DFT results

crystal; symmetry; functional; remark; result
NaTlCeCl6; P-31c; r²SCAN+rVV10; has imaginary modes; "phonon ω_min (imaginary modes negative) -13 cm⁻¹; maximum phonon frequency 298 cm⁻¹; zone-center wavenumber νLO of the highest longitudinal mode 298 cm⁻¹"
LiSbF4; P213; r2SCAN; has imaginary modes; "phonon ω_min (imaginary modes negative) -17 cm⁻¹; maximum phonon frequency 646 cm⁻¹; zone-center wavenumber νLO of the highest longitudinal mode 646 cm⁻¹"
NiSnF4; C2; r²SCAN+U+rVV10; has imaginary modes; "phonon ω_min (imaginary modes negative) -32 cm⁻¹; maximum phonon frequency 551 cm⁻¹; zone-center wavenumber νLO of the highest longitudinal mode 539 cm⁻¹"
Cs2Cu3IrF12; R-3m; r2SCAN; has imaginary modes; "phonon ω_min (imaginary modes negative) -26 cm⁻¹; maximum phonon frequency 607 cm⁻¹; zone-center wavenumber νLO of the highest longitudinal mode 603 cm⁻¹"
Rb2Mo(IO3)6; R-3; r2SCAN; has imaginary modes; "phonon ω_min (imaginary modes negative) -117 cm⁻¹; maximum phonon frequency 835 cm⁻¹; zone-center wavenumber νLO of the highest longitudinal mode 835 cm⁻¹"
Ag5BiSe4; Immm; r2SCAN; has imaginary modes; phonon ω_min (imaginary modes negative) -113 cm⁻¹
Ag2ZrF7; C2/c; r2SCAN; has imaginary modes; "phonon ω_min (imaginary modes negative) -24 cm⁻¹; maximum phonon frequency 537 cm⁻¹; zone-center wavenumber νLO of the highest longitudinal mode 537 cm⁻¹"
aluminium phosphate; P6222; r2SCAN; has imaginary modes; "phonon ω_min (imaginary modes negative) -75 cm⁻¹; maximum phonon frequency 1275 cm⁻¹; zone-center wavenumber νLO of the highest longitudinal mode 1272 cm⁻¹"
AgRh(SO4)2; C2/m; r2SCAN; has imaginary modes; "phonon ω_min (imaginary modes negative) -35 cm⁻¹; maximum phonon frequency 1270 cm⁻¹"
tetragonal La2CoO4; I4/mmm; r²SCAN+U; has imaginary modes; "phonon ω_min (imaginary modes negative) -123 cm⁻¹; maximum phonon frequency 744 cm⁻¹; zone-center wavenumber νLO of the highest longitudinal mode 704 cm⁻¹"
AgNi(SO4)2; C2/m; r²SCAN+U; has imaginary modes; phonon ω_min (imaginary modes negative) -75 cm⁻¹
lithium yttrium borohydride; P-42m; r²SCAN+rVV10; has imaginary modes; "phonon ω_min (imaginary modes negative) -125 cm⁻¹; maximum phonon frequency 2590 cm⁻¹"
PbZrF6; Cmme; r2SCAN; has imaginary modes; "phonon ω_min (imaginary modes negative) -28 cm⁻¹; maximum phonon frequency 598 cm⁻¹; zone-center wavenumber νLO of the highest longitudinal mode 596 cm⁻¹"
Sr2CoMoO6; P-1; r²SCAN+U; has imaginary modes; "phonon ω_min (imaginary modes negative) -35 cm⁻¹; maximum phonon frequency 803 cm⁻¹"
Sr3Sc2TeO9; P-3m1; r2SCAN; has imaginary modes; "phonon ω_min (imaginary modes negative) -141 cm⁻¹; maximum phonon frequency 827 cm⁻¹"
Rh5Ge3; Pbam; r2SCAN; has imaginary modes; "phonon ω_min (imaginary modes negative) -32 cm⁻¹; maximum phonon frequency 292 cm⁻¹"
beta-BaZr(PO4)2; -; r2SCAN; has imaginary modes; "phonon ω_min (imaginary modes negative) -58 cm⁻¹; maximum phonon frequency 1211 cm⁻¹; zone-center wavenumber νLO of the highest longitudinal mode 1210 cm⁻¹"
cubic double perovskite Sr2MgTeO6; -; r2SCAN; has imaginary modes; "phonon ω_min (imaginary modes negative) -106 cm⁻¹; maximum phonon frequency 805 cm⁻¹"
Sn2P3O10; P21/m; r2SCAN; has imaginary modes; phonon ω_min (imaginary modes negative) -272 cm⁻¹
hafnium pentatelluride; Cm; r²SCAN+rVV10; has imaginary modes; "phonon ω_min (imaginary modes negative) -18 cm⁻¹; maximum phonon frequency 186 cm⁻¹; zone-center wavenumber νLO of the highest longitudinal mode 186 cm⁻¹"
Pb4Zr3TiO12; Cm; r2SCAN; has imaginary modes; "phonon ω_min (imaginary modes negative) -48 cm⁻¹; maximum phonon frequency 810 cm⁻¹"
orthorhombic AgTaO3; Cmcm; r2SCAN; has imaginary modes; "phonon ω_min (imaginary modes negative) -37 cm⁻¹; maximum phonon frequency 930 cm⁻¹"
Ba2InAlO5; P63/mmc; r2SCAN; has imaginary modes; "phonon ω_min (imaginary modes negative) -96 cm⁻¹; maximum phonon frequency 1034 cm⁻¹"
PdSn4S3; Pm; r²SCAN+rVV10; has imaginary modes; "phonon ω_min (imaginary modes negative) -43 cm⁻¹; maximum phonon frequency 276 cm⁻¹"
LaZn3P3; P63/mmc; r2SCAN; has imaginary modes; "phonon ω_min (imaginary modes negative) -23 cm⁻¹; maximum phonon frequency 354 cm⁻¹"
TbAg(C2O4)(SO4)·H2O; C2/m; r²SCAN+rVV10; has imaginary modes; "phonon ω_min (imaginary modes negative) -245 cm⁻¹; maximum phonon frequency 3749 cm⁻¹; zone-center wavenumber νLO of the highest longitudinal mode 3749 cm⁻¹"
zinc tantalate; C2/m; r2SCAN; has imaginary modes; "phonon ω_min (imaginary modes negative) -114 cm⁻¹; maximum phonon frequency 901 cm⁻¹; zone-center wavenumber νLO of the highest longitudinal mode 901 cm⁻¹"
SrCrF6; R-3; r²SCAN+U; has imaginary modes; "phonon ω_min (imaginary modes negative) -23 cm⁻¹; maximum phonon frequency 702 cm⁻¹; zone-center wavenumber νLO of the highest longitudinal mode 702 cm⁻¹"
GaSnF5; Immm; r2SCAN; has imaginary modes; "phonon ω_min (imaginary modes negative) -127 cm⁻¹; maximum phonon frequency 623 cm⁻¹; zone-center wavenumber νLO of the highest longitudinal mode 623 cm⁻¹"
hexagonal BaVSe3; P63/mmc; r2SCAN; has imaginary modes; "phonon ω_min (imaginary modes negative) -68 cm⁻¹; maximum phonon frequency 327 cm⁻¹"
Ba3In2MoO9; P-3m1; r2SCAN; has imaginary modes; "phonon ω_min (imaginary modes negative) -62 cm⁻¹; maximum phonon frequency 790 cm⁻¹"
barium cerate; Imma; r2SCAN; has imaginary modes; "phonon ω_min (imaginary modes negative) -39 cm⁻¹; maximum phonon frequency 677 cm⁻¹"